formula	symmetry	system	theory	remark	result
monoclinic ZrO2	No. 14	point defect C_O, O site in a shell of 3 Zr, mean radius 2.09 Å, charge states +2 and +1 with net moments of 2 μB and 1 μB respectively, the +2 state being metastable	HISS	one charge is never the lowest (negative U); the host also self-traps holes; such barriers missed their lab check, and real ones can be far lower	classical capture barrier from the configuration-coordinate curves (hole capture at charge +1) 1.25 eV; Marcus capture barrier (hole capture at charge +1) 1.30 eV
anatase TiO2	No. 141	point defect N_O, M_tot = 1 μ_B at q = +2, M_tot = 0 μ_B at q = +1, metastable state at q = +1	HSE06	one charge is never the lowest (negative U); it has rearranged away from the named sites; a lower electronic state was found; one vibration describes it poorly; such barriers missed their lab check, and real ones can be far lower	classical capture barrier from the configuration-coordinate curves (electron capture at charge +2) 0.07 eV; Marcus capture barrier (electron capture at charge +2) 0.05 eV